First-principles data

Q: What does r²SCAN ΔSCF on r²SCAN+rVV10 geometries give for a surface Ga atom (bonded to 5 O; 4.4 Å below the adsorbate-free surface's top heavy atom) beside intact adsorbed BCl3 on amorphous InGaZnO₄ with a surface OH density of 6.9 nm⁻² (surface concentration Γ = 0.86 nm⁻²) (remark: its lab check passed, but had no case like this; one small patch, and a learned potential made the glass; the surface is metastable, as it has a lower form; its calibration, in a metal, may not carry over; a bond of the surface opens)?
A: The Ga 2p3/2 core ionization energy (relative to the vacuum level of the surface with no adsorbate, calibrated using one experimental peak) is 1121.93 eV.

Task: estimate the PBEsol ΔSCF on r²SCAN+rVV10 geometries result for a surface Ga atom (bonded to 3 As, and to S of the adsorbate; 0.4 Å below the adsorbate-free surface's top heavy atom) beside intact adsorbed EtSH on clean (110)-oriented GaAs surface (surface concentration Γ = 0.74 nm⁻²) (remark: its lab check passed, but had no case like this; its calibration, in a metal, may not carry over).
Answer: Ga 2p3/2 core ionization energy (relative to the vacuum level of the surface with no adsorbate, calibrated using one experimental peak) 1121.74 eV

Task: estimate the PBEsol ΔSCF on r²SCAN+rVV10 geometries result for a surface Ga atom (bonded to F and 3 N; 1.6 Å below the surface's top heavy atom; one of 6 alike) of GaN(10-10), with one F on each top Ga and one H on each top N (remark: its lab check passed, but had no case like this; its calibration, in a metal, may not carry over).
Answer: Ga 2p3/2 XPS binding energy on the vacuum scale with single-line experimental calibration 1123.65 eV

Task: estimate the r²SCAN ΔSCF on r²SCAN+rVV10 geometries result for a Ga atom (in a molecule with no bond to the surface; bonded to 3 C) of intact adsorbed GaEt3 on CH₃-functionalized a-SiO₂ with 4.1 Si-CH₃ sites per nm² (surface concentration Γ = 0.69 nm⁻²) (remark: its lab check passed, but had no case like this; one small patch, and a learned potential made the glass; its calibration, in a metal, may not carry over).
Answer: Ga 2p3/2 core ionization energy (relative to the vacuum level of the surface with no adsorbate, calibrated using one experimental peak) 1121.25 eV